According to SevenNet-l3i5 (machine-learned potential), Hg2Zn3S5 (space group Cm) has a mean atomic volume of 22.8 A^3/atom.
At the PBEsol level, Mo3GaB3 (space group Imm2, No. 44) shows a density of states within about 0.4 eV of the Fermi energy of 0.380 states/eV per atom.
At the revTPSS level, MgHg3S4 (space group P-43m, No. 215) shows an effective mass of electrons of 0.08 m_e.
According to r²SCAN, a Zn_Cu center (site 2 of 2) in CuBiO2 (space group P-1, No. 2) (1 out of 6) has a substitutional energy of 0.44 eV.
At the PBEsol level, the (100) surface of Pt4Cu3Sn (space group I4/mmm) (6.0 Å film) shows a density of states within about 0.2 eV of the Fermi energy of 0.667 states/eV per atom.
At the r²SCAN level, a neutral Co vacancy in ScRhCoIn (space group F-43m) (32-atom cell) shows a density of states within about 0.4 eV of the Fermi energy of 0.449 states/eV per atom.
According to rev-vdW-DF2, a Se_Te^{0} center (site 1 of 2) in W2Se3Te (space group P3m1, No. 156) (36-atom supercell, referenced to the pure elements) has a defect formation enthalpy ΔHf of -0.90 eV.
At the PBEsol level, an As_Ta center in D022 TaPd3 (space group I4/mmm, No. 139) (1 out of 9) shows a density of states within about 0.4 eV of the Fermi energy of 0.414 states/eV per atom.
According to r²SCAN, a V_Sc^{0} center in Sc2CrSbO8 (space group Cmmm, No. 65) (supercell of 24 atoms) has a mean outward relaxation of the nearest neighbours around the defect of 0.085 Å and a largest host-atom relaxation distance of 0.305 Å.
At the r2SCAN+SOC level, a (0001) slab of VIr3 (space group P6_3/mmc, No. 194) (film thickness 8.6 Å) shows a density of states within about 0.2 eV of the Fermi energy of 0.819 states/eV per atom.
According to HISS, Nb5Ge2Sb (space group I4/mcm, No. 140) has a density of states within about 0.4 eV of the Fermi energy of 0.420 states/eV per atom.
According to r²SCAN, a (001) film of PaCl4 (about 8 Å thick, with F for the outermost Cl) has a conduction band minimum below the vacuum level of 5.00 eV.
At the r²SCAN level, an Al_Sn center (site 1 of 3) in La2Pd3ZnSn4 (space group C222, No. 21) (1 out of 12) shows a substitutional energy of -0.34 eV.
According to r²SCAN, Nb4NiPt3Si8 (space group I-42m, No. 121) has a density of states within about 0.4 eV of the Fermi energy of 0.470 states/eV per atom and a NbNiSi2–NbPtSi2 mixing energy (P4/nmm endmembers as reference) of -4.278 meV atom⁻¹.
According to r²SCAN, a V_Cs^{0} center in Cs2MgI4 (space group I4/mmm, No. 139) (35-atom supercell, referenced to the pure elements) has a defect formation enthalpy ΔHf of 4.68 eV.
At the PBEsol level, TiTaSi4 (space group F222) shows a density of states within about 0.4 eV of the Fermi energy of 0.278 states/eV per atom.
According to r²SCAN, In2GaAlAs4 (space group Amm2, No. 38) has a length of lattice vector a of 4.156 Å, a lattice parameter b of 8.310 Å, a cell parameter along the c axis of 11.82 Å, a ρ of 5.095 g/cm3, a mean nearest-neighbour distance of 2.515 Å and an avg. distance from In to its 4 NNs of 2.622 Å.
At the r²SCAN level, Ta3RhCo8 (space group P2/m, No. 10) shows a length of lattice vector a of 5.143 Å, a lattice parameter b of 3.634 Å and a cell parameter along the c axis of 8.116 Å.
At the mBEEF level, V2Mo (space group I4/mmm) (remark: doubtful: it includes the strain energy of another functional's geometry) shows an enthalpy of formation of -0.11 eV/atom.
At the HSE06 level, a (101) slab of Pt3Ga (space group I4/mcm, No. 140) (film thickness 4.5 Å) shows a theoretical electronic band gap of 0.00 eV.
According to HSE06, Rb2RhCo2S4 (space group Fmmm) has a theoretical largest energy gap near the Fermi level of 1.602 eV, a theoretical E_gap (HOMO-LUMO) of 1.602 eV and a highest spin magnetic moment among all atomic sites of 1.210 μ_B.
At the rVV10 level, Mo2WZrS6Te2 (space group Cm) shows a density of states within about 0.4 eV of the Fermi energy of 0.477 states/eV per atom and a W3ZrS6Te2–Mo3ZrS6Te2 mixing energy (Imm2 endmembers as reference) of 4.889 meV atom⁻¹.
According to LDA, a (101)-oriented slab of Sr2Sb2Te (about 12 Å thick, orientation given in the ordered crystal's axes, with bismuth in place of the outermost antimony) has an E_vac − E_VBM of 2.82 eV.
At the HSE12s level, a (110) slab of Hf2Pt3Pd (space group P4mm, No. 99) (film thickness 7.2 Å) shows a theoretical electronic band gap of 0.00 eV.
At the r²SCAN level, an In_Fe center in cubic perovskite BaFeO3 (1 out of 8) shows a substitutional energy of -0.08 eV.
According to MACE-MPA-0 (machine-learned potential), LiMoOsAl (space group F-43m, No. 216) has a G_Hill of 96.19 GPa, an aggregate Young's modulus Y (VRH) of 251.6 GPa, an elastic stiffness coefficient c11 of 302.3 GPa, an elastic stiffness coefficient c12 of 176.5 GPa, an elastic stiffness coefficient c44 of 127.9 GPa and a Poisson's ratio (Hill) of 0.308.
At the r²SCAN level, a Pd_Ni center (next to 4 Fe, 2 Ni and 6 Pt) in Fe3Co2Pt3Ni4 (space group Pmm2, No. 25) (1 out of 16) shows a density of states within about 0.4 eV of the Fermi energy of 0.507 states/eV per atom, a spin polarisation of the electronic states near the Fermi level of -41.96 %, a total spin moment per cell of 68.01 μ_B and a highest spin magnetic moment among all atomic sites of 3.386 μ_B.
At the PBEsol+DMFT level, a (010) slab of V3B4 (space group Immm, No. 71) (film thickness 7.5 Å) shows a largest persistent d-electron local moment in the paramagnet of 0.739 μ_B, a highest instantaneous on-site magnetic moment of the d electrons of 2.017 μ_B and a quasiparticle mass enhancement factor m*/mb of 1.477.
According to HSE06, FeRhCu2 (space group I-4m2) has a theoretical electronic band gap of 0.00 eV.
At the r2SCAN+D3(BJ) level, a (110) slab of half-Heusler LiZnAs (film thickness 16.6 Å) shows a surface energy γ of 0.80 J m-2.
According to r²SCAN, Mo substituting for Os in Os2B3 (space group P63/mmc) (1 in 16) (remark: doubtful) has a substitutional energy of -0.81 eV.
According to MACE-MPA-0 (machine-learned potential), a neutral Ge vacancy in SrRhGe2Si (space group I4mm) (25-atom cell, from the pure elements) has a defect formation enthalpy ΔHf of 1.34 eV.